ωB97M-V/SMD//B3LYP-D4 run on Hf-O cleavage by aqueous acetic acid in a Hf(OH)3-OHf(OH)3 cluster representing HfO2, extra explicit waters: 3, etchant: 1 M, path: new group binds to the metal first (remark: this method missed its lab check; in ωB97M-V/SMD it lies below a neighboring minimum, so is no barrier from that side; includes the metal's uptake of water; the metal may hold too few waters; forms with a further bridge, which can be much lower, were left out) finished: Gibbs free energy of the second transition state (H transfer) relative to the separated reactants at 25 °C = -108.8 kJ mol⁻¹
HSE06 on r2SCAN geometries run on amorphous In-Ga-Zn oxide (In:Ga:Zn = 3:1:1), O atom (bonded to 3 In and 1 Ga; 2.78 Å from the defect) at an O vacancy holding one H (charge -1; as H on metal; the missing O was bonded to 2 In and 2 Zn; nearest metals Ga at 1.6 Å, In at 1.6 Å, Zn at 2.1 Å, Ga at 3.2 Å and Zn at 3.4 Å) (remark: such values missed their lab check; a learned potential made the glass; it may ionize in a larger cell; metals trap two of the electrons, and in HSE06 such forms are almost never as stable as charge +1; the sign means little, as η is near 1) finished: ¹⁷O QCC (C_Q) = 1.28 MHz